DFT results

bare (-111) surface of the monoclinic polymorph of HfO2, ordered monolayer of the sulfonic acid C12H26O3S (R-SO3H → RSO3* + H*, R = dodecyl, H* on a surface anion), 4.58 molecules per nm², 2 per cell by rev-vdW-DF2 (remark: this kind of calculation missed its lab check; such changes were mostly too negative) -> ΔΦ (vacuum level shift, no band bending) -0.72 eV
bare α-Al2O3(0001), ordered monolayer of the carboxylic acid C13H10O2 (R-COOH → RCOO* + H*, R = biphenyl-4-yl, H* on a surface anion), 2.56 molecules per nm², 1 per cell by BEEF-vdW on rev-vdW-DF2 geometries (remark: this kind of calculation missed its lab check; such changes were mostly too negative) -> ΔΦ (vacuum level shift, no band bending) -1.39 eV
bare Cu(111), ordered monolayer of the phosphonic acid C6H2F5O3P (R-PO(OH)2 → RPO3H* + ½ H2, R = pentafluorophenyl), 2.6 molecules per nm², 1 per cell by r2SCAN+rVV10 on rev-vdW-DF2 geometries (remark: this kind of calculation missed its lab check; such changes were mostly too negative) -> ΔΦ -0.21 eV
bare Mo(110) substrate, ordered monolayer of the alcohol C18H38O (R-OH → RO* + ½ H2, R = octadecyl), 3.58 molecules per nm², 1 per cell by optB88-vdW on rev-vdW-DF2 geometries (remark: this kind of calculation missed its lab check; such changes were mostly too negative; noisy by about 0.05 eV) -> ΔΦ -1.78 eV
bare Ru(0001) substrate, ordered monolayer of the thiol C11H22S (R-SH → RS* + ½ H2, R = undec-10-enyl), 5.29 molecules per nm², 1 per cell by optB88-vdW on rev-vdW-DF2 geometries (remark: this kind of calculation missed its lab check; such changes were mostly too negative; noisy by about 0.05 eV) -> ΔΦ -2.01 eV
bare W(110), ordered monolayer of the thiol C11H24OS (R-SH → RS* + ½ H2, R = 11-hydroxyundecyl), 4.72 molecules per nm², 1 per cell by optB88-vdW on rev-vdW-DF2 geometries (remark: this kind of calculation missed its lab check; such changes were mostly too negative; noisy by about 0.05 eV) -> ΔΦ -2.93 eV